First-principles data

Calculations on brookite (TiO2) (under +5.4% shear between [010] and [001]) with GFN1-xTB (tight binding) yield a strain energy of 5.419 meV per atom and a shear stress of 3.345 GPa.